Crystal	System	Functional	Remark	Mean position above Ev of the Sc d level in the conduction band [eV]	Lower edge of the resonant Sc d level in the CB with respect to the VBM [eV]	Upper limit of the conduction-band Sc d level above the valence band maximum (VBM) [eV]	Sc d-level occupancy (level in the CB) [%]	Sc-projected weight of the Sc d resonance in the conduction band [%]
AlN (P63mc) with Sc on 2.78% of the Al sites (1.3×10²¹ cm⁻³)	periodic array of neutral dopants, at the undoped r2SCAN lattice, no spin-orbit coupling	LAK on r²SCAN geometries	not checked against measurements	5.85	5.54	6.30	0.0	71